Rb2Te2 (Pbam)
functional: r²SCAN+rVV10
atomic volume: 38.8 A^3/atom

tetragonal Fe2OsBe2Si3 (P4/mmm)
functional: r2SCAN
atomic volume: 10.5 A^3/atom

triclinic ordered OsTe0.75Se1.25 (P1)
functional: r²SCAN+rVV10
atomic volume: 19.3 A^3/atom

Cu6Zn2Al (Cmmm)
functional: r2SCAN
atomic volume: 12.1 A^3/atom